BaAgBi (P6₃/mmc) | HISS | calculated electronic band gap 0.3 eV
LaHg₃Al (I4mm) | DFT (r2SCAN) | calculated electronic band gap 0.0 eV
HfWS2Te2 (P-6m2) | r2SCAN+rVV10 | calculated electronic band gap 0.0 eV
Li2AlInSeS3 (P1) | hybrid DFT (HSE06) | calculated electronic band gap 3.8 eV
anti-CdI2-type ditantalum carbide | DFT (r2SCAN) | calculated electronic band gap 0.0 eV; vs observed: band gap 0 eV (a metal, no gap)
MoW₃Se₈ (P6̄m2) | HISS | calculated electronic band gap 1.9 eV
Y₆Al₂C (Fm3̄m) | SCAN+rVV10 | calculated electronic band gap 0.0 eV
LaNiGe₂ (R3̄m) | hybrid DFT (HSE06) | calculated electronic band gap 0.0 eV